Simulation summary

G0W0@ωB97X-D3(BJ)//ωB97X-D3(BJ) predicts that gaseous MgH(OEt) (name: ethoxohydridomagnesium) (remark: not checked against measurements) has an ionisation energy of occupied level 2, counted from the highest, degenerate levels grouped of 10.7 eV, an ionisation energy of occupied level 3, counted from the highest, degenerate levels grouped of 13.1 eV, an ionisation energy of occupied level 4, counted from the highest, degenerate levels grouped of 13.9 eV, an ionisation energy of occupied level 5, counted from the highest, degenerate levels grouped of 15.4 eV, an ionisation energy of occupied level 6, counted from the highest, degenerate levels grouped of 15.7 eV and an ionisation energy of occupied level 7, counted from the highest, degenerate levels grouped of 19.9 eV.
G0W0@ωB97X-D3(BJ)//ωB97X-D3(BJ) gives gaseous InCl3(OH2) (name: aquatrichloroindium) (remark: not checked against measurements) an ionisation energy of occupied level 2, counted from the highest, degenerate levels grouped of 11.8 eV, an ionisation energy of occupied level 3, counted from the highest, degenerate levels grouped of 12.1 eV, an ionisation energy of occupied level 4, counted from the highest, degenerate levels grouped of 12.8 eV, an ionisation energy of occupied level 5, counted from the highest, degenerate levels grouped of 14.2 eV, an ionisation energy of occupied level 6, counted from the highest, degenerate levels grouped of 15.7 eV and an ionisation energy of occupied level 7, counted from the highest, degenerate levels grouped of 17.7 eV.
G0W0@ωB97X-D3(BJ)//ωB97X-D3(BJ) gives gaseous SnH3(NHMe) (name: trihydrido(methylamido)tin) (remark: not checked against measurements) an ionisation energy of occupied level 2, counted from the highest, degenerate levels grouped of 11.6 eV, an ionisation energy of occupied level 3, counted from the highest, degenerate levels grouped of 11.9 eV, an ionisation energy of occupied level 4, counted from the highest, degenerate levels grouped of 12.1 eV, an ionisation energy of occupied level 5, counted from the highest, degenerate levels grouped of 14.1 eV, an ionisation energy of occupied level 6, counted from the highest, degenerate levels grouped of 14.8 eV and an ionisation energy of occupied level 7, counted from the highest, degenerate levels grouped of 15.8 eV.
G0W0@ωB97X-D3(BJ)//ωB97X-D3(BJ) gives gaseous AlF(NH2)2 (name: diamidofluoroaluminium) (remark: not checked against measurements) an ionisation energy of occupied level 2, counted from the highest, degenerate levels grouped of 10.6 eV, an ionisation energy of occupied level 3, counted from the highest, degenerate levels grouped of 13.8 eV, an ionisation energy of occupied level 4, counted from the highest, degenerate levels grouped of 14.7 eV, an ionisation energy of occupied level 5, counted from the highest, degenerate levels grouped of 14.8 eV, an ionisation energy of occupied level 6, counted from the highest, degenerate levels grouped of 16.5 eV and an ionisation energy of occupied level 7, counted from the highest, degenerate levels grouped of 16.7 eV.
G0W0@ωB97X-D3(BJ)//ωB97X-D3(BJ) predicts that gaseous GaMe(NH3) (name: ammine(methyl)gallium) (remark: not checked against measurements) has an ionisation energy of occupied level 2, counted from the highest, degenerate levels grouped of 10.7 eV, an ionisation energy of occupied level 3, counted from the highest, degenerate levels grouped of 13.0 eV, an ionisation energy of occupied level 4, counted from the highest, degenerate levels grouped of 13.3 eV, an ionisation energy of occupied level 5, counted from the highest, degenerate levels grouped of 17.5 eV, an ionisation energy of occupied level 6, counted from the highest, degenerate levels grouped of 21.1 eV and an ionisation energy of occupied level 7, counted from the highest, degenerate levels grouped of 24.7 eV.
G0W0@ωB97X-D3(BJ)//ωB97X-D3(BJ) gives gaseous InCl2Br (name: bromodichloroindium) (remark: not checked against measurements) an ionisation energy of occupied level 2, counted from the highest, degenerate levels grouped of 11.9 eV, an ionisation energy of occupied level 3, counted from the highest, degenerate levels grouped of 12.1 eV, an ionisation energy of occupied level 4, counted from the highest, degenerate levels grouped of 12.5 eV, an ionisation energy of occupied level 5, counted from the highest, degenerate levels grouped of 13.0 eV, an ionisation energy of occupied level 6, counted from the highest, degenerate levels grouped of 13.2 eV and an ionisation energy of occupied level 7, counted from the highest, degenerate levels grouped of 15.3 eV.
G0W0@ωB97X-D3(BJ)//ωB97X-D3(BJ) predicts that gaseous Te(OH)2 (name: dihydroxotellurium) (remark: not checked against measurements) has an ionisation energy of occupied level 2, counted from the highest, degenerate levels grouped of 11.8 eV, an ionisation energy of occupied level 3, counted from the highest, degenerate levels grouped of 11.9 eV, an ionisation energy of occupied level 4, counted from the highest, degenerate levels grouped of 13.4 eV, an ionisation energy of occupied level 5, counted from the highest, degenerate levels grouped of 13.7 eV, an ionisation energy of occupied level 6, counted from the highest, degenerate levels grouped of 15.6 eV and an ionisation energy of occupied level 7, counted from the highest, degenerate levels grouped of 17.2 eV.
G0W0@ωB97X-D3(BJ)//ωB97X-D3(BJ) gives gaseous ZnH(NHtBu) (name: (tert-butylamido)hydridozinc) (remark: not checked against measurements) an ionisation energy of occupied level 2, counted from the highest, degenerate levels grouped of 10.9 eV, an ionisation energy of occupied level 3, counted from the highest, degenerate levels grouped of 11.9 eV, an ionisation energy of occupied level 4, counted from the highest, degenerate levels grouped of 12.3 eV, an ionisation energy of occupied level 5, counted from the highest, degenerate levels grouped of 13.0 eV, an ionisation energy of occupied level 6, counted from the highest, degenerate levels grouped of 13.1 eV and an ionisation energy of occupied level 7, counted from the highest, degenerate levels grouped of 13.8 eV.